Simulation summary

crystal, case, theory, remark, VRH bulk modulus [GPa], "Hill average of the shear modulus, μ_H [GPa]"
"La/Ta co-substituted Pca2₁ ZrO₂ (La on 12.5% of cation sites, Ta on 12.5% of cation sites)", "zero stress, one Zr₂₄La₄Ta₄O₆₄ special quasirandom structure (SQS)", GGA-PBEsol, "not checked against measurements; the polar phase is strongly distorted; uncertain, as one strain is very soft", 137, 51
monoclinic (P21/c) HfO2 with Nd on 12.5% of the cation sites and compensating vacancies on 3.12% of the O sites, "stress-free, one quasi-random Hf28Nd4O62 cell", r2SCAN+rVV10, not checked against measurements, 184, 89
polar orthorhombic (Pca21) HfO2 with Co on 3.12% of the cation sites and compensating vacancies on 1.56% of the O sites, "stress-free, one quasi-random Hf31CoO63 cell", GGA-PBEsol, not checked against measurements, 209, 105
Ge-doped polar orthorhombic Hf₀.₂₅Zr₀.₇₅O₂ (Pca2₁) with Ge on 6.25% of cation sites, "zero stress, one Zr₂₃Hf₇Ge₂O₆₄ special quasirandom structure (SQS)", GGA-PBEsol, not checked against measurements, 192, 92
"Ga/Nb co-substituted Pca2₁ Hf₀.₅Zr₀.₅O₂ (Ga on 12.5% of cation sites, Nb on 12.5% of cation sites)", "zero stress, one Hf₁₂Zr₁₂Ga₄Nb₄O₆₄ special quasirandom structure (SQS)", r²SCAN, "not checked against measurements; the polar phase is strongly distorted; uncertain, as one strain is very soft", 129, 66
"polar orthorhombic (Pca21) HfO2 with Y on 12.5% of the cation sites, Si on 6.25% of the cation sites and compensating vacancies on 3.12% of the O sites", "stress-free, one quasi-random Hf26Y4Si2O62 cell", DFT-LDA, not checked against measurements, 172, 86
"Y/W co-substituted Pca2₁ ZrO₂ (Y on 12.5% of cation sites, W on 6.25% of cation sites)", "zero stress, one Zr₂₆Y₄W₂O₆₄ special quasirandom structure (SQS)", HSE, not checked against measurements, 174, 91
Ti-doped polar orthorhombic ZrO₂ (Pca2₁) with Ti on 3.12% of cation sites, "zero stress, one Zr₃₁TiO₆₄ special quasirandom structure (SQS)", HSE, not checked against measurements, 191, 105